First-principles data

Calculations on an ordered monolayer of the thiol C11H25NS (R-SH → RS* + ½ H2, R = 11-aminoundecyl) on bare Rh(111) surface (grafting density 4.6 molecules/nm², 2 per simulation cell) with rev-vdW-DF2 (remark: not checked against measurements) yield a reaction energy per molecule (from the uncoated surface and the gas, negative if favourable) of -2.85 eV, a reaction energy per area (from the uncoated surface and the gas, negative if favourable) of -13.1 eV/nm² and a work function of the uncoated surface of 5.46 eV.
Calculations on an ordered monolayer of the amine C12H27N (R-NH2 → RNH2*, R = dodecyl) on clean hexagonal La$_2$O$_3$(0001) (grafting density 2.99 molecules/nm², 2 per simulation cell) with optB88-vdW on rev-vdW-DF2 geometries (remark: not checked against measurements) yield a reaction energy per molecule (from the uncoated surface and the gas, negative if favourable) of -2.07 eV.
Calculations on an ordered monolayer of the amine C12H27N (R-NH2 → RNH2*, R = dodecyl) on clean rutile GeO$_2$(110) (grafting density 2.8 molecules/nm², 1 per simulation cell) with r²SCAN+rVV10 on rev-vdW-DF2 geometries (remark: not checked against measurements; sensitive to the slab's thickness) yield a reaction energy per molecule (from the uncoated surface and the gas, negative if favourable) of -2.92 eV.
Calculations on an ordered monolayer of the thiol C10H5F17S (R-SH → RS* + ½ H2, R = 1H,1H,2H,2H-perfluorodecyl) on bare (110)-oriented NiAl surface (grafting density 2.47 molecules/nm², 2 per simulation cell) with BEEF-vdW on rev-vdW-DF2 geometries (remark: not checked against measurements) yield a reaction energy per molecule (from the uncoated surface and the gas, negative if favourable) of -1.64 eV and a work function of the uncoated surface of 4.89 eV.
Calculations on an ordered monolayer of the carboxylic acid C7H5F9O2 (R-COOH → RCOO* + H*, R = 1H,1H,2H,2H-perfluorohexyl, H* on a surface anion) on clean anatase TiO$_2$(101) surface (grafting density 3.45 molecules/nm², 2 per simulation cell) with r²SCAN+rVV10 on rev-vdW-DF2 geometries (remark: not checked against measurements) yield a reaction energy per molecule (from the uncoated surface and the gas, negative if favourable) of -1.92 eV.
With optB88-vdW on rev-vdW-DF2 geometries, we obtain for an ordered monolayer of the thiol C8H18S (R-SH → RS* + H*, R = octyl, H* on a surface anion) on clean α-Al$_2$O$_3$(1$\bar{1}$02) surface (grafting density 2.74 molecules/nm², 2 per simulation cell) (remark: not checked against measurements) a reaction energy per molecule (from the uncoated surface and the gas, negative if favourable) of -2.23 eV.
Calculations on an ordered monolayer of the aminosilane C14H16F17NSi (O-H* + R-SiMe2(NMe2) → O-SiMe2R* + HNMe2, R = 1H,1H,2H,2H-perfluorodecyl) on OH-terminated 4H-SiC(0001), one OH per outermost Si atom (grafting density 2.44 molecules/nm², 1 per simulation cell) with optB88-vdW on rev-vdW-DF2 geometries (remark: not checked against measurements; on the hexagonally stacked one of this polytype's two terraces) yield a reaction energy per molecule (from the uncoated surface and the gas, negative if favourable) of -1.31 eV.
With BEEF-vdW on rev-vdW-DF2 geometries, we obtain for an ordered monolayer of the silanetriol C6H8O3Si (O-H* + R-Si(OH)3 → O-Si(OH)2R* + H2O, R = phenyl) on hydroxylated rutile SnO2(110), with 4.7 terminal OH and 4.7 bridging OH per nm² (grafting density 3.11 molecules/nm², 2 per simulation cell) (remark: not checked against measurements; sensitive to the slab's thickness; the silanes aren't cross-linked; includes a rearrangement of the surface) a reaction energy per molecule (from the uncoated surface and the gas, negative if favourable) of -0.32 eV.
With BEEF-vdW on rev-vdW-DF2 geometries, we obtain for an ordered monolayer of the phosphonic acid C8H19O3P (R-PO(OH)2 → RPO3* + H2, R = octyl) on bare Ag(111) surface (grafting density 3.47 molecules/nm², 1 per simulation cell) (remark: not checked against measurements) a reaction energy per molecule (from the uncoated surface and the gas, negative if favourable) of -0.26 eV and a work function of the uncoated surface of 4.63 eV.
Calculations on an ordered monolayer of the thiol C7H8S (R-SH → RS* + ½ H2, R = benzyl) on bare Ta(110) surface (grafting density 3.72 molecules/nm², 2 per simulation cell) with r²SCAN+rVV10 on rev-vdW-DF2 geometries (remark: not checked against measurements; a ring has leant over, and binds through its carbons) yield a reaction energy per molecule (from the uncoated surface and the gas, negative if favourable) of -3.91 eV.
With rev-vdW-DF2, we obtain for an ordered monolayer of the carboxylic acid C13H26O2 (R-COOH → RCOO* + ½ H2, R = dodecyl) on bare Ir(111) surface (grafting density 3.93 molecules/nm², 1 per simulation cell) (remark: not checked against measurements; a thicker slab probably binds a little more strongly) a reaction energy per molecule (from the uncoated surface and the gas, negative if favourable) of -1.72 eV and a reaction energy per area (from the uncoated surface and the gas, negative if favourable) of -6.7 eV/nm².
Calculations on an ordered monolayer of the silanetriol C6H3F5O3Si (O-H* + R-Si(OH)3 → O-Si(OH)2R* + H2O, R = pentafluorophenyl) on (0001) face of beta-Si$_3$N$_4$ covered with 6.0 OH and 6.0 NH per nm² (grafting density 4 molecules/nm², 2 per simulation cell) with rev-vdW-DF2 (remark: not checked against measurements; the silanes aren't cross-linked; the uncoated surface has a lower, rebuilt form) yield a reaction energy per molecule (from the uncoated surface and the gas, negative if favourable) of -0.70 eV and a reaction energy per area (from the uncoated surface and the gas, negative if favourable) of -2.8 eV/nm².